Formula & Symmetry & Case & Method & Surface energy γ [J m-2] \\
\hline
Na$_{3}$La$_{8}$CuNb$_{4}$O$_{24}$ & P-1, No. 2 & (1 1 -1) facet & r2SCAN & 0.92 \\
CuMg23Cd7GaO32 & Cm & (010) surface & r2SCAN & 1.44 \\
HfNi$_{4}$Si$_{2}$ & P4$_{2}$/mnm, No. 136 & (1 0 0) facet, non-spin-polarized & r2SCAN & 2.44 \\
PtMo$_{2}$N$_{3}$ & P-6m2, No. 187 & (20-23) facet & r2SCAN & 2.51 \\